Task: estimate the DFT (PBEsol) result for La₂YNi(100) in Pnma (film 10.4 angstroms in thickness).
Answer: average nearest-neighbor distance ⟨dNN⟩ 2.736 Å, slab thickness between the outermost nuclei 9.321 Å and smallest interatomic separation 2.582 Å

Task: estimate the r2SCAN meta-GGA result for a neutral Cd monovacancy (site 3 of 5) in MgCd₅S₄Te₂ in Cm (supercell of 36 atoms) (remark: doubtful: the moment doesn't fit the electron count, so bands are partly filled on this k-mesh).
Answer: computed widest band gap in the vicinity of the Fermi level 0.715 eV and computed energy separation between the highest filled and lowest empty states 0.000 eV